Computed values

Sc₅Fe₂In₄ intermetallic (space group Pbam)
functional: PBE
formation energy: -0.33 eV/atom

WVO₄ (tungsten vanadium oxide) (space group I-4m2)
functional: PW91
remark: doubtful: it includes the strain energy of another functional's geometry
formation energy: -2.12 eV/atom

Sr₂ZrNbO₆ (strontium zirconium niobium oxide) (space group P4/m)
functional: vdW-DF-C09
remark: doubtful: it includes the strain energy of another functional's geometry
formation energy: -3.37 eV/atom

zinc-blende AlAs (space group F-43m)
functional: r²SCAN
formation energy: -0.63 eV/atom
lab value: formation enthalpy = -116.3 kJ/mol (zincblende, 300 K)

CaMgGe (calcium magnesium germanide) (space group F-43m)
functional: r²SCAN
formation energy: -0.57 eV/atom

AgCuSn intermetallic (space group I4mm)
functional: PBE
formation energy: 0.09 eV/atom

SrZrGe₂Si₂ (space group Imm2)
functional: PET-OMAD-S (machine-learned potential)
formation energy: -0.38 eV/atom

Pt2AgCu5 (space group Cmmm)
functional: revTPSS
remark: doubtful: it includes the strain energy of another functional's geometry
formation energy: -0.07 eV/atom

α-plumbous oxide (space group P4/nmm)
functional: r2SCAN+rVV10
formation energy: -1.28 eV/atom
lab value: formation enthalpy = -217.3 kJ/mol, or -1.126 eV/atom (litharge, 298 K)

Hf₃Ta intermetallic (space group Pmm2)
functional: MACE-MPA-0 (machine-learned potential)
formation energy: 0.11 eV/atom

Cs3RbLi2In2Br12 (space group R3m)
functional: rev-vdW-DF2
remark: doubtful: it includes the strain energy of another functional's geometry
formation energy: -1.63 eV/atom

ZrTi3N4 (space group I4/mmm)
functional: LDA
remark: doubtful: it includes the strain energy of another functional's geometry
formation energy: -2.12 eV/atom